Crystal & System & Functional & Bulk modulus B$_{0}$ [GPa] & experiment \\
\hline
antifluorite Mg$_{2}$Pb & in the Mg$_{2}$Sn lattice & DFT (PBEsol) & 47 & unstrained Mg2Pb (Fm-3m): bulk modulus = 38.6 GPa (Voigt average from measured stiffnesses) \\